{"compound": "TiZrCrN3", "space_group": "P3m1", "method": "AM05", "calculated bandgap [eV]": 0.00}
{"compound": "HfSnWSe6", "space_group": "P3m1, #156", "system": "fixed VSnHfSe6 cell", "method": "LAK", "calculated bandgap [eV]": 0.00}
{"compound": "In2NP", "space_group": "P-4m2", "method": "PBEsol+D3", "calculated bandgap [eV]": 0.00}
{"compound": "calcite-type InBO3", "system": "under biaxial strain of -3% in the (10-10) plane", "method": "HSE06@PBE", "calculated bandgap [eV]": 4.84, "measured": "unstrained InBO3 (calcite type, R-3c): band gap = 5.3 eV (powder)"}
{"compound": "MoWS3Se", "space_group": "P3m1, #156", "system": "uniaxial [0001] strain of -4.5%", "method": "HSE06@PBE", "calculated bandgap [eV]": 0.94}
{"compound": "Zn4S3Se", "space_group": "P3m1, #156", "system": "under biaxial strain of -2% in the (0001) plane", "method": "PBE0@PBE", "calculated bandgap [eV]": 3.19}
{"compound": "Ga2ScAlO6", "space_group": "P1", "system": "+0.5% biaxial strain in the (100) plane", "method": "PBE0+D3(BJ)-ATM", "calculated bandgap [eV]": 5.59}
{"compound": "CaKF3", "space_group": "Pm-3m, #221", "method": "PBE0@PBE", "calculated bandgap [eV]": 9.21, "measured": "CaKF3 (Pnma): band gap = 10.86 eV"}